With r²SCAN, we obtain for tetragonal AlBN2 [No. 115] (at 5 GPa) a volume per atom of 7.9 Å^3/atom.